## monoclinic GeSi₂C₂Sn(010) surface in No. 8, 5.2 Å slab
PET-OMat-S (machine-learned potential) results
surface energy: 1.3 J/m²

## monoclinic Ni₃Fe₂(100) surface in No. 12, 3.5 Å slab
r2SCAN meta-GGA results
remark: doubtful: it includes the strain energy of another functional's geometry
surface energy: 2.4 J/m²

## monoclinic ordered Ta₀.₅Nb₀.₅P(010) surface in No. 7, 9.4 Å slab
optB88-vdW results
remark: doubtful: it includes the strain energy of another functional's geometry
surface energy: 2.5 J/m²

## LiBC in P63/mmc, (11-20) surface, 5.5 Å film
r2SCAN meta-GGA results
remark: doubtful: it includes the strain energy of another functional's geometry
surface energy: 2.8 J/m²

## orthorhombic NiLaSi₂(001) surface in No. 63, 4.1 Å slab
GGA-PBEsol results
surface energy: 1.5 J/m²

## tetragonal ordered Hf₀.₅Zr₀.₅O₂(110) surface in No. 88, 7.1 Å slab
r2SCAN meta-GGA results
remark: doubtful: it includes the strain energy of another functional's geometry
surface energy: 1.3 J/m²

## Cr2VAs2I2 in C2/m, (001) surface, 6.1 Å film
GGA-PBEsol results
surface energy: 0.1 J/m²

## orthorhombic NiTiGe(100) surface in No. 62, 12.4 Å slab
GGA-PBE results
remark: doubtful: it includes the strain energy of another functional's geometry
surface energy: 2.4 J/m²

## galena (PbS) in Fm-3m, (001) surface, 15.0 Å film
GGA-PBEsol results
remark: doubtful: it includes the strain energy of another functional's geometry
surface energy: 0.3 J/m²

## orthorhombic Ta₂TiSi₆(001) surface in No. 21, 13.1 Å slab
vdW-DF2 results
remark: doubtful: it includes the strain energy of another functional's geometry
surface energy: 1.9 J/m²

## beta-lanthanum(001) surface, 5.1 Å slab
PET-OMAD-S (machine-learned potential) results
surface energy: 0.6 J/m²

## trigonal calcium digermanide(112̄0) surface in No. 164, 6.1 Å slab
PET-OMAD-S (machine-learned potential) results
surface energy: 0.7 J/m²

## orthorhombic Sn₄Cu(110) surface in No. 68, 8.5 Å slab
GGA-PBEsol results
remark: doubtful: it includes the strain energy of another functional's geometry
surface energy: 0.6 J/m²

## monoclinic Cd₂Au₃(001) surface in No. 12, 4.7 Å slab
PBEsol+D3(BJ) results
remark: doubtful: it includes the strain energy of another functional's geometry
surface energy: 1.5 J/m²

## orthorhombic ordered Hf₀.₇₅Zr₀.₂₅N(100) surface in No. 44, 4.7 Å slab
GGA-PBE results
surface energy: 2.5 J/m²

## monoclinic ordered HgSe₀.₄Te₀.₆(100) surface in No. 5, 15.4 Å slab
GGA-PBE results
surface energy: 0.2 J/m²